{"formula": "HfSc2N2", "sg": "R-3m", "xc": "DFT-r2SCAN", "net spin moment [μB per atom]": 0.00}
{"formula": "ordered Mg0.75Zn0.25Te", "sg": "I-42m", "xc": "r2SCAN+rVV10", "ΔHf [eV/atom]": -0.89}
{"formula": "(103)-oriented ordered W0.625Mo0.375 surface", "sg": "P4/mmm", "xc": "DFT-r2SCAN", "surface formation energy [J/m2]": 3.56}
{"formula": "(111)-oriented Bi8Lu7CaO32 surface", "sg": "P1", "xc": "DFT-r2SCAN", "remark": "perhaps lowered by a distortion", "surface formation energy [J/m2]": 0.94}
{"formula": "Heusler AlMnPd2", "sg": "Fm-3m", "measured": "AlMnPd2 (cubic, Pm-3m): ordered moment 4.4 μB (for Mn, 4.2 K)", "xc": "DFT-r2SCAN", "remark": "the magnetic order is undecided", "largest local moment [Bohr magnetons]": 4.07, "volume magnetization μ0M [T]": 0.88, "abs(P(EF)) [%]": 19, "E(lowest non-FM order) − E(FM) [meV per magnetic atom]": 0.0}
{"formula": "ZrSrSi2O7", "sg": "P2_1/c", "xc": "r2SCAN+rVV10", "net spin moment [μB per atom]": 0.00}
{"formula": "NiYGe2", "sg": "Cmcm", "xc": "DFT-r2SCAN", "calculated VBM–CBM gap [eV]": 0.00}
{"formula": "InZnAsSe", "sg": "Pmn2_1", "xc": "DFT-r2SCAN", "volume [Å³/atom]": 25.6}
{"formula": "Ba15CuHf16O48", "sg": "I4mm", "xc": "r2SCAN0", "remark": "the magnetic order is undecided", "largest local moment [Bohr magnetons]": 0.73, "volume magnetization μ0M [T]": 0.01}
{"formula": "BiGeTe3", "sg": "R-3", "xc": "r2SCAN+D4", "ΔHf [eV/atom]": -0.20}
{"formula": "CuIrO4", "sg": "Cmmm", "case": "(010) surface", "xc": "DFT-r2SCAN", "vacuum work function [eV]": 7.20}
{"formula": "PdCd7Hg8O16", "sg": "C2/m", "xc": "DFT-PBEsol", "ΔHf [eV/atom]": -0.67}
{"formula": "TiBa7N6", "sg": "Pbcn", "xc": "DFT-HSE06", "calculated smallest direct gap [eV]": 2.14}
{"formula": "(100)-oriented HfTeSe4 surface", "sg": "P2/m", "xc": "r2SCAN+rVV10", "semilocal electron affinity χ = E_vac − EC [eV]": 4.74, "semilocal IP [eV]": 5.73}
{"formula": "GaAl2As3", "sg": "Cc", "xc": "DFT-r2SCAN", "net spin moment [μB per atom]": 0.00}
{"formula": "AlSr3As3", "sg": "Cmce", "xc": "r2SCAN+rVV10", "bulk modulus B0 [GPa]": 48}
{"formula": "GaMg8Sb7F40", "sg": "P1", "xc": "DFT-r2SCAN", "bulk modulus B0 [GPa]": 47}
{"formula": "(011)-oriented ZnNi2Tb2 surface", "sg": "Immm", "case": "spin-paired calculation", "xc": "DFT-r2SCAN", "vacuum work function [eV]": 2.93}
{"formula": "chalcopyrite ZnSiP2", "sg": "I-42d", "case": "no spin", "measured": "ZnSiP2 (I-42d): formation enthalpy -123.9 kJ/mol", "xc": "HSEsol", "ΔHf [eV/atom]": -0.39}
{"formula": "Ag2CaTe2", "sg": "P-3m1", "xc": "r2SCAN+rVV10", "lowest energy change on exchanging the positions of two dissimilar atoms [eV]": 1.14}
{"formula": "Cu9Co3B8O24", "sg": "P1", "xc": "r2SCAN+U", "bulk modulus B0 [GPa]": 105}
{"formula": "SrPo", "sg": "Fm-3m", "xc": "a search for surface states (r2SCAN+rVV10)", "calculated extent of unoccupied surface states into the band gap [eV]": 0.00, "calculated energy by which filled surface states extend into the bandgap [eV]": 0.00, "calculated total in-gap energy width of surface states [eV]": 0.00}
{"formula": "Sr6Cu3N5", "sg": "P42mc", "case": "interstitial Be", "xc": "DFT-r2SCAN", "ΔM_tot of the cell on adding one Be atom [Bohr magnetons]": 0.00}
{"formula": "Sn3Te4", "sg": "R-3m", "xc": "DFT-r2SCAN", "volume [Å³/atom]": 32.8}
{"formula": "InAsTe3", "sg": "Cm", "xc": "DFT-HSE06", "calculated VBM–CBM gap [eV]": 0.00}
{"formula": "Pb3NiLu5", "sg": "P6_3/mcm", "xc": "r2SCAN+rVV10", "volume [Å³/atom]": 24.6}
{"formula": "Nd3FeO6", "sg": "Cmc21", "xc": "DFT-r2SCAN", "remark": "4f moments left out; the magnetic order is undecided", "net spin moment [μB per atom]": 0.50}
{"formula": "SnSc3N", "sg": "Pm-3m", "xc": "DFT-r2SCAN", "ΔHf [eV/atom]": -1.29}
{"formula": "(101)-oriented Zn2MgS3 surface", "sg": "Cc", "xc": "r2SCAN+rVV10", "surface formation energy [J/m2]": 0.71}
{"formula": "MoCr15Ca16O48", "sg": "P-1", "xc": "r2SCAN+U", "bulk modulus B0 [GPa]": 191}
{"formula": "β-TaON", "sg": "P2_1/c", "measured": "band gap 2.4 eV (powder, metal-loaded photocatalyst)", "xc": "G0W0 with the Wannier-Mott model (from r2SCAN)", "remark": "estimated for the indirect exciton, with the direct one at 3.14 eV, and with the binding by the Wannier-Mott model", "calculated optical bandgap at the G0W0/BSE level [eV]": 2.94}
{"formula": "Ga2Co3", "sg": "P4/mmm", "xc": "DFT-r2SCAN", "transport spin polarization (negative if minority spins dominate) [%]": 35, "minimum plasma frequency over all directions [eV]": 2.62, "largest principal plasma frequency [eV]": 4.92, "resistivity scaling figure of merit ρ0 × λ [10⁻¹⁶ Ω m²]": 12.8, "resistivity times electron mean free path along the axis where the product is smallest [10⁻¹⁶ Ω m²]": 9.5, "product of bulk resistivity and mean free path along the least favourable axis [10⁻¹⁶ Ω m²]": 41.3}